(001)-oriented rock-salt MgO/ZnO superlattice, P4/nmm phase, 2/2 cation-layer periodicity, no external stress
functional: HSE06 on r2SCAN+rVV10 geometries
remark: not checked against measurements
calculated band gap: 3.95 eV

monoclinic zirconium dioxide (ZrO2) (space group P21/c, no. 14), monoclinic baddeleyite phase, a < b < c, β = 99°, [010] tension, all other stress components relaxed
functional: r2SCAN
distance between the Zr-O neighbours that the load stretches most (at 10% tensile strain): 2.449 Å
distance between the Zr-O neighbours that the load stretches most (at 11.2% tensile strain): 2.537 Å
distance between the Zr-O neighbours that the load stretches most (at 11.6% tensile strain): 2.569 Å
distance between the Zr-O neighbours that the load stretches most (at 11.9% tensile strain): 2.637 Å

fluorinated wurtzite ZnO(10-10), with 11.9 F per nm², C atom (bonded to 3 F and C; one of 2 alike) of intact adsorbed hexafluoroacetylacetone (enol), coverage 0.75 per nm²
functional: PBEsol ΔSCF on r2SCAN+rVV10 geometries
remark: not checked against measurements; the surface is metastable, as it has a lower form; at best metastable, as a reacted form is lower; a bond of the surface opens
core-level C 1s binding-energy shift (relative to C bonded to 3 F and C in gaseous Hhfac, a mean over 2 such atoms): -0.11 eV

bare ZrN(100) surface, ordered monolayer of the phosphonic acid C6H7O3P (R-PO(OH)2 → RPO3H* + ½ H2, R = phenyl)
functional: r2SCAN+rVV10 on rev-vdW-DF2 geometries
remark: this kind of calculation missed its lab check
packing density with the lowest energy per molecule (out of 3.18, 3.82 and 4.77): 4.77 molecules/nm²

cubic yttria (space group Ia-3, no. 206), vacancy–vacancy defect pair (V_{Y}–V_{O}), charge -2, spin 1/2, on the Y site with 6 O at a mean 2.28 Å, about C1 symmetry, nucleus: Y with 5 O at 2.20 to 2.35 Å, with the most spin
functional: HSE06
remark: hardly checked against measurements for such a metal; the orbital term is left out, and may be large; the isotropic part lacks core polarization
isotropic ⁸⁹Y hyperfine coupling a: -98.1 MHz
axial ⁸⁹Y hyperfine coupling b (A∥ = a + 2b): -5.34 MHz

third transition state in the aqueous cleavage of the Hf-O bond of HfF3-OSi(OH)3 (a cluster model of a silicate of Hf) by F⁻, 3 further explicit waters, etchant at 1 mol/L, a path on which the metal first binds the new group; at this point: Hf-O breaks
functional: ωB97M-V/SMD//B3LYP-D4
Hf-O Wiberg bond order (bond to the leaving group): 0.12
intrinsic atomic orbital charge on the central Hf: 1.84 e
intrinsic atomic orbital charge on the leaving O: -0.89 e

α-cristobalite SiO2(101) with a single-silanol surface concentration of 4.9 × 10¹⁴ cm⁻², reaction Y-O-H* + InMe3 → Y-O-InMe2* + CH4 (next cycle's ligand exchange; following O-H* + YCp3 → O-Y(C5H5)2* + CpH and then O-Y(C5H5)2* + H2O → O-Y(C5H5)(OH)* + CpH and then O-Y(C5H5)(OH)* + H2O → O-Y(OH)2* + CpH; the grafted Y is bonded to three O and one OH of the surface), in-plane supercell area of 1.63 nm²
functional: HSE06-D3(BJ)//r2SCAN+rVV10
remark: a surface group had already gained or lost an atom, unlike in the equation; the reference surface relaxed to a lower form; the starting fragment isn't quite the equation's
calculated gap of the thin slab with its surface states (before the step): 6.21 eV
highest occupied level of the slab (before the step, relative to vacuum): -7.60 eV
lowest unoccupied level of the slab (before the step, relative to vacuum): -1.39 eV
calculated gap of the thin slab with its surface states (at the transition state): 4.42 eV
calculated gap of the thin slab with its surface states (after the step, with any gaseous product gone): 4.86 eV
highest occupied level of the slab (after the step, with any gaseous product gone, relative to vacuum): -6.47 eV

•Si≡Si3 defect near the Al2O3/Si(001) interface, 0.5 Å into the Si from interface 2, the lower (001) face of Si against Al2O3, total charge +1, reaction: Si-H → bare Si + H in a nearby bond
functional: r2SCAN
remark: one path at one site in one model; the same calculation in HSE06 missed its lab check
energy of the transition state relative to the neutral passivated site alone and a hole at the valence edge of Si: 2.41 eV
energy of the final state relative to the neutral passivated site alone and a hole at the valence edge of Si: 1.76 eV

amorphous Ga-Zn oxide (Ga:Zn = 5:1), Ga atom (neighbours O at 1.82, 1.84 and 1.95 Å; H at 1.55 Å; nearest metal Ga at 3.12 Å; 1.55 Å from the defect) at an O vacancy holding one H (charge +1; as H on metal; the missing O was bonded to 3 Ga; nearest metals Ga at 1.8 Å, Ga at 2.1 Å, Ga at 2.9 Å, Ga at 3.1 Å and Ga at 3.7 Å)
functional: r2SCAN
remark: not checked against measurements; a learned potential made the glass; includes a lasting rearrangement of the glass; without the cell's charged background, about 0.2 eV higher per unit of positive charge; with the core hole its sign may differ
initial-state Ga 1s binding-energy shift (relative to its element's mean in the defect-free film): -0.14 eV
initial-state Ga 1s binding-energy shift (relative to the same atom without the defect): -0.19 eV

SiO2/4H-SiC structure (polar faces) after nitridation, O vacancy (charge 0; 3.9 Å into the amorphous SiO2 from the interface at the Si face (0001) of 4H-SiC; nearest its centre are Si at 1.5 Å, Si at 1.6 Å and O at 2.5 Å) in a stack
functional: PBEsol on HSE06 geometries
remark: atoms' shifts narrowly missed their lab check; one small model of the interface
initial-state Si 2p binding-energy shift caused by the defect (one atom 1.5 Å from the defect's centre): -0.07 eV
initial-state Si 2p binding-energy shift caused by the defect (one atom 1.6 Å from the defect's centre): 0.00 eV
initial-state O 1s binding-energy shift caused by the defect (one atom 2.5 Å from the defect's centre): 0.04 eV
initial-state O 1s binding-energy shift caused by the defect (one atom 2.6 Å from the defect's centre, the lower in value of 2 sorts there): -0.06 eV
initial-state O 1s binding-energy shift caused by the defect (mean over 2 atoms 2.6 Å from the defect's centre, the higher in value of 2 sorts there): 0.05 eV
initial-state O 1s binding-energy shift caused by the defect (one atom 2.7 Å from the defect's centre): 0.00 eV

cubic gallium(III) arsenide (GaAs) (space group F-43m, no. 216), O on As's site at the As core of the Frank partial of vacancy type, (111) stacking fault bounded by a 1/3⟨111⟩ partial running along ⟨110⟩, minimum-energy core found, linear defect density 1 per 16.0 Å
functional: r2SCAN
remark: not checked against measurements; includes the potential of a charged line, which depends on the cell
transition level above the bulk valence band (+2/+1, at the core): 0.24 eV
transition level above the bulk valence band (+1/-1, at the core): 0.65 eV

amorphous ternary oxide containing indium and zinc in a mole ratio of 1 to 1, In atom (with a share of the trapped electrons; neighbours O at 2.15, 2.28, 2.28 and 2.30 Å; nearest metal In at 2.96 Å; 5.11 Å from the defect) at interstitial H (charge -1; as a hydroxyl; nearest metals Zn at 2.6 Å, Zn at 2.6 Å, In at 2.7 Å, In at 2.7 Å and Zn at 3.0 Å)
functional: r2SCAN
remark: not checked against measurements; a learned potential made the glass; it may ionize in a larger cell; metals trap two of the electrons, and in HSE06 such forms are almost never as stable as charge +1; includes a lasting rearrangement of the glass; without the cell's charged background, about 0.2 eV higher per unit of positive charge; with the core hole its sign may differ
initial-state In 1s binding-energy shift (relative to its element's mean in the defect-free film): 0.70 eV
initial-state In 1s binding-energy shift (relative to the same atom without the defect): 0.26 eV

amorphous indium gallium zinc oxide with an atomic ratio of In:Ga:Zn = 2:1:3, Zn atom (neighbours O at 1.95 and 2.05 Å; nearest metal Zn at 2.89 Å; 1.87 Å from the defect) with the most spin in its sphere at an O vacancy holding one H (charge 0; as H on metal; the missing O was bonded to 1 In and 2 Zn; nearest metals Zn at 1.9 Å, In at 2.2 Å, Zn at 2.2 Å, In at 2.8 Å and Zn at 3.1 Å)
functional: LAK on r2SCAN geometries
remark: not checked against measurements; a learned potential made the glass; it may ionize in a larger cell; the isotropic part lacks core polarization; this form is never the stable one in HSE06
isotropic ⁶⁷Zn hyperfine coupling: 801 MHz
principal ⁶⁷Zn hyperfine value (smallest in size): 791 MHz
principal ⁶⁷Zn hyperfine value (middle in size): 792 MHz
principal ⁶⁷Zn hyperfine value (largest in size): 820 MHz

cubic zinc-blende AlN with 25% of the cations substituted by Mg and 12.5% by V, fully relaxed, single Al30Mg12V6N48 SQS
functional: LDA
remark: not checked against measurements
lattice constant a: 4.427 Å

amorphous In-Ga-Zn oxide (In:Ga:Zn = 10:1:1), O atom (bonded to 3 In and 1 Ga; to 2 In and 1 Ga without the defect; 3.19 Å from the defect) at an O vacancy with one H 2.6 Å away (charge -1; as H on metal; the missing O was bonded to 3 In; the metals nearest to the vacant site are In at 1.9 Å, In at 2.2 Å, In at 2.3 Å, In at 2.9 Å and Zn at 3.2 Å)
functional: HSE06 on r2SCAN geometries
remark: such values missed their lab check; a learned potential made the glass; it may ionize in a larger cell; metals trap two of the electrons, and in HSE06 such forms are almost never as stable as charge +1
quadrupole coupling C_Q of ¹⁷O: -4.70 MHz

wurtzite AlN (space group P63mc), B on Al's site next to Si on Al's site, charge -1, C1 symmetry, atom: the defect's B, with 3 N and 2 Al as neighbours
functional: r2SCAN
on-site force constant (stiffest axis, with all other atoms held): 19.4 eV/Å²
on-site force constant (middle axis, with all other atoms held): 15.2 eV/Å²
on-site force constant (softest axis, with all other atoms held): 13.7 eV/Å²